First-principles data

HISS gives a 2D sheet of InSbTe3 (Pnma) (3 layers) a calculated min. direct gap of 1.338 eV and a hole eff. mass (directional harmonic avg.) of 0.386 m₀.
PBEsol predicts that a thin film exposing the (001) face of Sc5Bi4Se (about 15 Å thick (on the ordered crystal's own axes), with In for the outermost Bi) has a WF of 4.6 eV.
PBEsol predicts that V substituting for Zr in Zr2PtGa2 (P4/mbm) (1 in 12) has a D(E) averaged from about 0.4 eV below to about 0.4 eV above EF of 0.470 states/eV per atom, a spin polarization near the Fermi level of 3.03 % and a largest atomic spin magnetic moment of 1.192 Bohr magnetons.
r2SCAN+rVV10 gives neutral antisite Cu on the Hf sublattice (CuHf) in Hf2FeCu (Fm-3m) (32-atom cell) a D(E) averaged from about 0.4 eV below to about 0.4 eV above EF of 0.698 states/eV per atom, a spin polarization near the Fermi level of -11.10 %, a total spin magnetic moment of the cell of 3.943 Bohr magnetons and a largest atomic spin magnetic moment of 1.672 Bohr magnetons.
Stillinger-Weber (force field) predicts that Cd2Hg2ZnSe3S2 (Cm) has a volume per atom of 26 Å³ per atom.
HSE06 predicts that HfCo4Ge6(001) (I-42m) (4.3 Å film) has a D(E) averaged from about 0.2 eV below to about 0.2 eV above EF of 0.411 states/eV per atom.
PBEsol predicts that a neutral Ru vacancy (next to 1 Ni, 5 Ru and 7 Ta) in Ta5Ru6Ni (Immm) (24-atom cell, from the pure elements) has a defect formation energy of 2.0 eV.
r2SCAN+rVV10 predicts that a neutral missing Co atom (VCo) (site 2 of 3) in Ru2RhCo3Al6 (Pm) (36-atom cell, from the pure elements) (remark: doubtful: it includes the strain energy of another functional's geometry) has a defect formation energy of 1.5 eV.